DFT results

At the r2SCAN+rVV10 level, MgCp2 adsorbed on GaN(0001), with NH2 on three in four of the top Ga atoms and NH3 on the rest (undissociated, 0.95 molecules/nm²) (remark: the slab has an unscreened polarization field) shows a closest nonbonded contact between adsorbate H and surface N of 2.58 Å and a largest-magnitude change in Mg-C bond length on adsorption (signed) of 0.012 Å.